monoclinic K2GeTe4 (space group P2_1/c) by r²SCAN+rVV10 => V_zz at the Ge nucleus -6.35 ×10²¹ V/m², asymmetry parameter η of the Ge EFG tensor 0.64, Ge NQCC (absolute value) 30.1 MHz, position of the highest-frequency peak in the germanium NQR spectrum 4.85 MHz